{"formula": "In-Ga-Zn oxide (amorphous, 1:1:2 metal atomic ratio)", "case": "In atom (with a share of the trapped electrons; neighbours O at 2.17, 2.18 and 2.28 Å; nearest metal Zn at 2.75 Å; 3.66 Å from the defect) at interstitial H (charge -1; as a hydroxyl; nearest metals Zn at 2.5 Å, Zn at 2.5 Å, Zn at 2.6 Å, Ga at 2.7 Å and In at 2.8 Å)", "xc": "r2SCAN ΔSCF", "remark": "not checked against measurements; a learned potential made the glass; metals trap two of the electrons, and in HSE06 such forms are almost never as stable as charge +1; includes a lasting rearrangement of the glass; without the cell's charged background, about 0.2 eV higher per unit of positive charge", "indium 3d core-level binding energy minus its mean value in the film without defects [eV]": 0.01}
{"formula": "low-density a-InGaZnO₄ (ρ = 5.53 g/cm³)", "case": "In atom (neighbours O at 2.06, 2.10, 2.10, 2.14, 2.20 and 2.56 Å; nearest metal Ga at 3.10 Å; 2.64 Å from the defect) at interstitial H (charge +1; as a hydroxyl; nearest metals In at 2.6 Å, In at 2.6 Å, Ga at 2.8 Å, Zn at 3.1 Å and In at 3.1 Å)", "xc": "r2SCAN ΔSCF", "remark": "not checked against measurements; a learned potential made the glass; includes a lasting rearrangement of the glass; without the cell's charged background, about 0.2 eV higher per unit of positive charge", "indium 3d core-level binding energy minus its mean value in the film without defects [eV]": -0.28}
{"formula": "zinc-blende InP", "sg": "F-43m", "case": "O on P's site next to a vacancy of In, charge -2, atom: In with 1 O at 2.17 Å and 3 P at 2.58 Å, 2.2 Å from the defect", "xc": "HSE06 ΔSCF on r2SCAN geometries", "remark": "such values missed their lab check, which had only other elements; one k-point can split like atoms by about 0.3 eV", "In 3d binding energy shift with respect to the pristine bulk [eV]": -0.12}
{"formula": "amorphous In-Zn oxide (In:Zn = 5:1)", "case": "In atom (neighbours O at 2.10, 2.10, 2.15 and 2.19 Å; H at 1.87 Å; nearest metal Zn at 2.92 Å; 1.87 Å from the defect) at interstitial H (charge -1; as H on metal; nearest metals In at 1.9 Å, In at 2.0 Å, In at 2.2 Å, In at 3.2 Å and Zn at 3.3 Å)", "xc": "LAK ΔSCF on r2SCAN geometries", "remark": "not checked against measurements; a learned potential made the glass; usually not the lowest form at this charge; without the cell's charged background, about 0.2 eV higher per unit of positive charge", "indium 3d core-level binding energy minus its mean value in the film without defects [eV]": 0.19}
{"formula": "In-Ga-Zn oxide (amorphous, 5:1:3 metal atomic ratio)", "case": "In atom (neighbours O at 2.15, 2.25, 2.31, 2.38 and 2.43 Å; H at 1.85 Å; nearest metal Zn at 2.90 Å; 1.74 Å from the defect) at an O vacancy holding one H (charge -1; as H on metal; the missing O was bonded to 3 In and 1 Zn; nearest metals In at 1.7 Å, Zn at 2.1 Å, In at 2.5 Å, In at 2.6 Å and In at 3.4 Å)", "xc": "HSE06 ΔSCF on r2SCAN geometries", "remark": "not checked against measurements; a learned potential made the glass; it may ionize in a larger cell; metals trap two of the electrons, and in HSE06 such forms are almost never as stable as charge +1; without the cell's charged background, about 0.2 eV higher per unit of positive charge", "indium 3d core-level binding energy minus its mean value in the film without defects [eV]": 0.07}
{"formula": "a-InGaO (In:Ga = 3:1)", "case": "metal with a share of the trapped electrons at an O vacancy holding one H (charge -1; with two electrons trapped on metals)", "xc": "r2SCAN ΔSCF", "remark": "not checked against measurements; a learned potential made the glass; without the cell's charged background, about 0.2 eV higher per unit of positive charge; most sites may ionize in a larger cell; some sites include a lasting rearrangement of the glass; most sites are probably less stable than at charge +1", "mean shift in In 3d core-electron binding energy (ΔCEBE) across 11 sites where the atom is indium, measured from that element's average in the defect-free film [eV]": -0.44, "lowest In 3d chemical shift from the mean indium binding energy in the defect-free film (11 sites where the atom is indium) [eV]": -0.79, "highest In 3d core-level shift among 11 In sites, relative to the mean In 3d binding energy of the defect-free film [eV]": 0.25}
{"formula": "In-Ga-Zn oxide (amorphous, 1:1:4 metal atomic ratio)", "case": "In atom (with a share of the trapped electrons; neighbours O at 2.10, 2.20, 2.30 and 2.40 Å; nearest metal Zn at 2.68 Å; 4.08 Å from the defect) at interstitial H (charge -1; as a hydroxyl; nearest metals Ga at 2.4 Å, Zn at 2.5 Å, Zn at 2.6 Å, Ga at 2.8 Å and Ga at 3.0 Å)", "xc": "r2SCAN ΔSCF", "remark": "not checked against measurements; a learned potential made the glass; it may ionize in a larger cell; metals trap two of the electrons, and in HSE06 such forms are almost never as stable as charge +1; without the cell's charged background, about 0.2 eV higher per unit of positive charge", "indium 3d core-level binding energy minus its mean value in the film without defects [eV]": -0.59}
{"formula": "In-Ga-Zn oxide (amorphous, 2:1:2 metal atomic ratio)", "case": "In atom (neighbours O at 2.03, 2.05, 2.12, 2.23 and 2.43 Å; nearest metal Zn at 3.15 Å; 2.76 Å from the defect) at interstitial H (charge +1; as a hydroxyl; nearest metals Zn at 2.4 Å, Zn at 2.5 Å, In at 2.8 Å, Ga at 3.0 Å and In at 3.1 Å)", "xc": "r2SCAN ΔSCF", "remark": "not checked against measurements; a learned potential made the glass; without the cell's charged background, about 0.2 eV higher per unit of positive charge", "indium 3d core-level binding energy minus its mean value in the film without defects [eV]": 0.43}
{"formula": "amorphous In₂O₃", "case": "In atom (neighbours O at 2.15, 2.18, 2.19 and 2.42 Å; H at 1.80 Å; nearest metal In at 3.19 Å; 1.8 Å from the defect) at an O vacancy holding two H (charge +2; as one H on metal and a hydroxyl; the missing O was bonded to 4 In; nearest metals In at 2.0 Å, In at 2.3 Å, In at 2.4 Å, In at 3.0 Å and In at 3.7 Å)", "xc": "LAK ΔSCF on r2SCAN geometries", "remark": "not checked against measurements; a learned potential made the glass; without the cell's charged background, about 0.2 eV higher per unit of positive charge", "indium 3d core-level binding energy minus its mean value in the film without defects [eV]": 0.33}
{"formula": "amorphous In-Ga-Zn oxide (In:Ga:Zn = 4:2:3)", "case": "In atom (neighbours O at 2.10, 2.18, 2.20, 2.24 and 2.27 Å; H at 1.87 Å; nearest metal In at 2.98 Å; 1.87 Å from the defect) at an O vacancy holding two H (charge 0; as two H on metals; the missing O was bonded to 3 In; nearest metals In at 1.9 Å, In at 2.2 Å, In at 2.3 Å, Zn at 2.9 Å and Zn at 3.2 Å)", "xc": "LAK ΔSCF on r2SCAN geometries", "remark": "not checked against measurements; a learned potential made the glass", "indium 3d core-level binding energy minus its mean value in the film without defects [eV]": -0.29}
{"formula": "amorphous In-Ga-Zn oxide (In:Ga:Zn = 5:1:6)", "case": "metal atom (of those within 4 Å) whose 1s level changes most at an O vacancy (charge +2)", "xc": "HSE06 ΔSCF on r2SCAN geometries", "remark": "not checked against measurements; a learned potential made the glass; without the cell's charged background, about 0.2 eV higher per unit of positive charge; some sites aren't minima in HSE06; some sites include a lasting rearrangement of the glass", "mean shift in In 3d core-electron binding energy (ΔCEBE) across 8 sites where the atom is indium, measured from that element's average in the defect-free film [eV]": 0.39, "lowest In 3d chemical shift from the mean indium binding energy in the defect-free film (8 sites where the atom is indium) [eV]": 0.07, "highest In 3d core-level shift among 8 In sites, relative to the mean In 3d binding energy of the defect-free film [eV]": 0.70, "average In 3d chemical shift for indium bonded to 4 O (4 sites, relative to the mean indium binding energy in the defect-free film) [eV]": 0.48, "average In 3d chemical shift for indium bonded to 5 O (3 sites, relative to the mean indium binding energy in the defect-free film) [eV]": 0.35}
{"formula": "In-Ga-Zn oxide (amorphous, 4:1:1 metal atomic ratio)", "case": "In atom (neighbours O at 2.15, 2.15, 2.16, 2.18, 2.20 and 2.25 Å; nearest metal Ga at 3.14 Å; 2.71 Å from the defect) at interstitial H (charge +1; as a hydroxyl; nearest metals Zn at 2.2 Å, Zn at 2.3 Å, In at 2.7 Å, In at 2.7 Å and In at 2.8 Å)", "xc": "r2SCAN ΔSCF", "remark": "not checked against measurements; a learned potential made the glass; includes a lasting rearrangement of the glass; without the cell's charged background, about 0.2 eV higher per unit of positive charge", "indium 3d core-level binding energy minus its mean value in the film without defects [eV]": 0.14}
{"formula": "c-Si", "case": "nearest-neighbor Ge_Si–In_Si pair, charge -1, atom: In with 3 Si at 2.51 Å and 1 Ge at 2.55 Å, part of the defect", "xc": "HSE06 ΔSCF on r2SCAN geometries", "remark": "such values missed their lab check, which had only other elements; one k-point can split like atoms by about 0.3 eV", "ΔEB(In 3d) relative to In_Si (q = -1) [eV]": 0.02}
{"formula": "In-Ga-Zn oxide (amorphous, 2:1:1 metal atomic ratio)", "case": "In atom (with a share of the trapped electrons; neighbours O at 2.15 and 2.55 Å; H at 2.34 Å; nearest metal Zn at 2.95 Å; 2.34 Å from the defect) at an O vacancy holding one H (charge -1; as H on metal; the missing O was bonded to 1 In, 1 Ga and 1 Zn; nearest metals In at 2.2 Å, In at 2.6 Å, Ga at 3.3 Å, Zn at 3.6 Å and Ga at 3.8 Å)", "xc": "r2SCAN ΔSCF", "remark": "not checked against measurements; a learned potential made the glass; it may ionize in a larger cell; metals trap two of the electrons, and in HSE06 such forms are almost never as stable as charge +1; includes a lasting rearrangement of the glass; without the cell's charged background, about 0.2 eV higher per unit of positive charge", "indium 3d core-level binding energy minus its mean value in the film without defects [eV]": -0.57}
{"formula": "a-Al₂O₃-coated a-In₃GaZn₂O₈", "case": "In atom (bonded to 5 O at 2.05 to 2.18 Å; 2.5 Å from the defect's centre; 5.0 Å into the amorphous In3GaZn2O8 from the interface) at an O vacancy with added F (charge +1; 2.6 Å into the amorphous In3GaZn2O8 from the interface) in a stack", "xc": "HSE06 ΔSCF", "remark": "atoms' shifts narrowly missed their lab check; one small model of the interface", "In 3d chemical shift relative to the same atom in the absence of the defect [eV]": 0.46}
{"formula": "amorphous In-Ga-Zn oxide (In:Ga:Zn = 3:1:1)", "case": "In atom (neighbours O at 2.00, 2.05, 2.08 and 2.14 Å; nearest metal Zn at 2.86 Å; 2.61 Å from the defect) at interstitial H (charge +1; as a hydroxyl; nearest metals In at 2.6 Å, In at 2.7 Å, In at 2.8 Å, Ga at 2.8 Å and In at 3.0 Å)", "xc": "HSE06 ΔSCF on r2SCAN geometries", "remark": "not checked against measurements; a learned potential made the glass; without the cell's charged background, about 0.2 eV higher per unit of positive charge", "indium 3d core-level binding energy minus its mean value in the film without defects [eV]": 0.42}